We ran r2SCAN on the Σ9 (114)[1-10] symmetric tilt grain boundary in bcc W (tensile test perpendicular to the GB plane at 0 K with fixed in-plane lattice parameters, 34-site bicrystal 4.5 Å wide at its narrowest, GBs 13 Å apart, E_cut = 520 eV) (remark: not checked against measurements; usually a few % past an instability) and found that its σ_ideal (peak normal tensile stress) is 34.2 GPa.

When SrTiO3 (space group Pm-3m) (cubic perovskite structure, in tension along [111], other stresses relaxed) is calculated with r2SCAN (remark: this method missed its lab check; in r2SCAN the structure is unstable, or nearly so, even before it's strained; another distortion may set in much earlier; run without spin, though a magnetic state lies lower at the highest stress; earlier instabilities weren't tested), the ideal tensile strength σ_ideal at the first Cauchy stress maximum is 61.1 GPa.

We ran r2SCAN on InP (space group F-43m) (relaxed [111] tensile loading at a fixed hydrostatic pressure of −2 GPa, stress and strain measured from equilibrium at that pressure) (remark: not checked against measurements) and found that its ideal tensile strength σ_ideal at the first Cauchy stress maximum is 10.1 GPa and its nominal tensile strain at the stress maximum is 15 %.

When ordered Si-for-N substitution (1 per 8 N sites) in GaN (space group P6_3mc) (hexagonal wurtzite, P3m1-symmetric Ga8N7Si cell with no net charge, stretched along [0001], free of lateral and shear stress) is calculated with r2SCAN (remark: not checked against measurements; earlier instabilities weren't tested), the ideal tensile strength σ_ideal at the first Cauchy stress maximum is 21.7 GPa, the nominal tensile strain at the stress maximum is 9.6 % and the relative change in ideal tensile strength (ITS) compared with the undoped material is -37.3 %.

When Al2O3 (space group R-3c) (α-Al2O3 structure type, tensile axis ∥ [2-1-10], other σij = 0) is calculated with RPBE (remark: the same calculation in r2SCAN missed its lab check; in r2SCAN an instability sets in before the peak), the ideal tensile strength σ_ideal at the first Cauchy stress maximum is 32.7 GPa.

We ran r2SCAN on substitutional Hg at the Σ5(210)[001] symmetric tilt grain boundary in fcc Al (one Hg atom per 0.18 nm² of GB area, tension normal to the GB at 0 K, lateral lattice parameters fixed, 32-site bicrystal, minimum width 4.0 Å, GB spacing 15 Å) (remark: not checked against measurements; usually a few % past an instability) and found that its σ_ideal (peak normal tensile stress) is 6.6 GPa.

When ordered Sn-for-Si substitution (1 per 8 Si sites) in Si (space group Fd-3m) (neutral Si7Sn supercell, space group P-43m, uniaxial tension along [111], all other stress components relaxed) is calculated with r2SCAN (remark: not checked against measurements; earlier instabilities weren't tested), the ideal tensile strength σ_ideal at the first Cauchy stress maximum is 18.2 GPa, the nominal tensile strain at the stress maximum is 17.5 % and the relative change in ideal tensile strength (ITS) compared with the undoped material is -14.7 %.

We ran r2SCAN on ordered Sc-for-Ga substitution (1 per 8 Ga sites) in GaAs (space group F-43m) (neutral Ga7ScAs8 supercell, space group F-43m, uniaxial tension along [111], all other stress components relaxed) (remark: not checked against measurements; earlier instabilities weren't tested) and found that its ideal tensile strength σ_ideal at the first Cauchy stress maximum is 10.7 GPa, its nominal tensile strain at the stress maximum is 14.1 % and its relative change in ideal tensile strength (ITS) compared with the undoped material is -18.8 %.

When WSi2 (space group I4/mmm) (structure type C11b, tensile axis [100], superposed hydrostatic tension held at 2 GPa, other stresses relaxed, hydrostatic state taken as zero stress and strain) is calculated with RPBE (remark: not checked against measurements; in r2SCAN an instability sets in before the peak), the ideal tensile strength σ_ideal at the first Cauchy stress maximum is 32.5 GPa and the nominal tensile strain at the stress maximum is 15 %.

When bcc Mo Σ9(114)[1-10] STGB (interstitial H at the boundary) (one H atom per 0.21 nm² of GB area, tension normal to the GB at 0 K, lateral lattice parameters fixed, 36-site bicrystal, minimum width 4.5 Å, GB spacing 14 Å) is calculated with RPBE (remark: not checked against measurements; usually a few % past an instability), the σ_ideal (peak normal tensile stress) is 25.4 GPa.

We ran RPBE on the Σ5 (310)[001] symmetric tilt grain boundary in fcc Cu (tensile test perpendicular to the GB plane at 0 K with fixed in-plane lattice parameters, 40-site bicrystal 3.6 Å wide at its narrowest, GBs 12 Å apart, E_cut = 450 eV) (remark: not checked against measurements; usually a few % past an instability) and found that its σ_ideal (peak normal tensile stress) is 12.7 GPa.

We ran RPBE on AlN (space group P63mc) (wurtzite structure, under a constant hydrostatic pressure of 4 GPa, in tension along [0001], other stresses relaxed, stress and strain counted from the hydrostatic state) (remark: not checked against measurements) and found that its ideal tensile strength σ_ideal at the first Cauchy stress maximum is 40.5 GPa and its nominal tensile strain at the stress maximum is 16.2 %.

When ordered Sn-for-Ge substitution (1 per 8 Ge sites) in Ge (space group Fd-3m) (neutral Ge7Sn supercell, space group P-43m, uniaxial tension along [111], all other stress components relaxed) is calculated with HSE06 on r2SCAN geometries (remark: not checked against measurements; a rough estimate, from a coarse k-mesh; earlier instabilities weren't tested), the ideal strength in tension, estimated at the strain where the r2SCAN stress peaks is 13.9 GPa.

When C (space group Fd-3m) (under a constant hydrostatic pressure of 8 GPa, in tension along [100], other stresses relaxed, stress and strain counted from the hydrostatic state) is calculated with PBEsol (remark: not checked against measurements), the ideal tensile strength σ_ideal at the first Cauchy stress maximum is 230.7 GPa and the nominal tensile strain at the stress maximum is 37.5 %.

We ran PBEsol on TiN (space group Fm-3m) (tensile axis ∥ [211], all other σij = 0) (remark: the same calculation in r2SCAN missed its lab check) and found that its ideal tensile strength σ_ideal at the first Cauchy stress maximum is 43.4 GPa.

We ran HSE06 on r2SCAN geometries on HfO2 (space group P2_1/c) (baddeleyite lattice, a < b < c, β = 100°, stretched along [101], other σij = 0) (remark: the same calculation in r2SCAN missed its lab check) and found that its ideal strength in tension, estimated at the strain where the r2SCAN stress peaks is 8.72 GPa.

When LiNbO3 (space group R3c) (LiNbO3-type, uniaxial tension along [10-1-1], other stress components relaxed) is calculated with HSE06 on r2SCAN geometries (remark: the same calculation in r2SCAN missed its lab check), the ideal strength in tension, estimated at the strain where the r2SCAN stress peaks is 6.61 GPa.

When Ru (space group P63/mmc) (under a constant hydrostatic pressure of 8 GPa, in tension along [0001], other stresses relaxed, stress and strain counted from the hydrostatic state) is calculated with PBEsol (remark: not checked against measurements; in r2SCAN an instability sets in before the peak), the ideal tensile strength σ_ideal at the first Cauchy stress maximum is 60.7 GPa and the nominal tensile strain at the stress maximum is 17.5 %.

We ran r2SCAN on NiSi (space group Pnma) (isostructural with MnP, axes chosen so that b < a < c, pulled parallel to [101], only the axial stress nonzero) (remark: this method missed its lab check; not well converged with the k-mesh, so an early peak may not be real; the crystal gives way abruptly) and found that its ideal tensile strength σ_ideal at the first Cauchy stress maximum is 6.16 GPa.

When SiC (space group P6_3mc) (4H, tensile loading ∥ [10-10], uniaxial stress state) is calculated with r2SCAN (remark: this method missed its lab check), the ideal tensile strength σ_ideal at the first Cauchy stress maximum is 53.5 GPa and the ratio of theoretical strength to Young's modulus (σth/E) is 0.106.

When TiSi2 (space group Fddd) (C54 structure, axes b < a < c, in tension along [110], other stresses relaxed) is calculated with PBEsol (remark: the same calculation in r2SCAN missed its lab check), the ideal tensile strength σ_ideal at the first Cauchy stress maximum is 26.4 GPa.

When TaN (space group Fm-3m) (in tension along [110], other stresses relaxed) is calculated with PBEsol (remark: the same calculation in r2SCAN missed its lab check; in r2SCAN the structure is unstable, or nearly so, even before it's strained; earlier instabilities weren't tested), the ideal tensile strength σ_ideal at the first Cauchy stress maximum is 12.4 GPa.

When BN (space group F-43m) (tensile axis ∥ [100], all other σij = 0) is calculated with r2SCAN (remark: this method missed its lab check; in r2SCAN an instability sets in before the peak), the ideal tensile strength σ_ideal at the first Cauchy stress maximum is 189.8 GPa and the ratio of theoretical strength to Young's modulus (σth/E) is 0.249.

We ran HSE06 on r2SCAN geometries on BaTiO3 (space group P4mm) (tetragonal perovskite structure, in tension along [110], other stresses relaxed) (remark: the same calculation in r2SCAN missed its lab check; in r2SCAN the structure is unstable, or nearly so, even before it's strained; another distortion may set in much earlier; earlier instabilities weren't tested) and found that its ideal strength in tension, estimated at the strain where the r2SCAN stress peaks is 54.8 GPa.